Computed values

Within r2SCAN+rVV10, an N atom (in C2H6N; bonded to 2 C, and to In of the surface) of the adsorbed product of the step Hf(NMe2)4 → Hf(NMe2)3* + NMe2* on clean InAs(110) surface (coverage 0.64 × 10¹⁴ cm⁻²) (remark: the product may have lower forms) is found to have a shortest N–C bond of 1.44 Å, a longest N–C bond length of 1.45 Å, an adsorbate–substrate bond distance d(N–In) of 2.10 Å and a height along the surface normal, measured from the adsorbate-free slab's topmost heavy atom of 1.7 Å.
Within r2SCAN+rVV10, an N atom (in C4H13N2OSn; bonded to 2 C and Sn, and to Hf of the surface) of the adsorbed product of the step O-Sn(NMe2)3* + H2O → O-Sn(NMe2)2(OH)* + HNMe2 (earlier: Sn(NMe2)4 binds at O-H and loses NMe2 as HNMe2) on (-111)-oriented monoclinic HfO2 after surface hydroxylation (2.3 × 10¹⁴ terminal and 2.3 × 10¹⁴ bridging OH groups/cm²) (coverage 0.76 × 10¹⁴ cm⁻²) (remark: the product may have lower forms) is found to have a shortest N–C bond of 1.47 Å, a longest N–C bond length of 1.49 Å, a bonded N–Sn distance of 2.12 Å, an adsorbate–substrate bond distance d(N–Hf) of 2.49 Å and a height along the surface normal, measured from the adsorbate-free slab's topmost heavy atom of 0.7 Å.
Within r2SCAN+rVV10, an N atom (in C9H24HfN3; bonded to 2 C and Hf; one of 2 alike) of the adsorbed product of the step O-H* + Hf(NEtMe)4 → O-Hf(NEtMe)3* + HNEtMe on hydroxylated m-ZrO2(-111) with 2.3 terminal OH, 2.3 bridging OH and 2.3 H2O per nm² (coverage 0.75 × 10¹⁴ cm⁻²) (remark: the product may have lower forms) is found to have a shortest N–C bond of 1.45 Å, a longest N–C bond length of 1.46 Å, a bonded N–Hf distance of 2.06 Å and a height along the surface normal, measured from the adsorbate-free slab's topmost heavy atom of 2.4 Å.
Within r2SCAN+rVV10, an N atom (in C12H33N4Zr; bonded to 2 C and Zr, and to Ga of the surface) of reacted Zr(NEtMe)4 (turned into C12H33N4Zr (with H from the slab, on Ga and O)) on OH-terminated amorphous InGaZnO4 (6.9 OH nm⁻²) (coverage 0.43 × 10¹⁴ cm⁻²) (remark: one small patch, and a learned potential made the glass; the surface is metastable, as it has a lower form; other products may be lower) is found to have a shortest N–C bond of 1.48 Å, a longest N–C bond length of 1.49 Å, a bonded N–Zr distance of 2.44 Å, an adsorbate–substrate bond distance d(N–Ga) of 1.95 Å and a height along the surface normal, measured from the adsorbate-free slab's topmost heavy atom of 0.8 Å.
Within r2SCAN+rVV10, an N atom (in C6H18N3Si; bonded to 2 C and Si, and to Ta of the surface; one of 2 alike) of reacted SiH(NMe2)3 (split into C6H18N3Si (on Ta) and H (on Ta)) on bare Ta(110) surface (coverage 0.81 × 10¹⁴ cm⁻²) (remark: other products may be lower) is found to have a shortest N–C bond of 1.48 Å, a longest N–C bond length of 1.49 Å, a bonded N–Si distance of 1.87 Å, an adsorbate–substrate bond distance d(N–Ta) of 2.28 Å and a height along the surface normal, measured from the adsorbate-free slab's topmost heavy atom of 2.6 Å.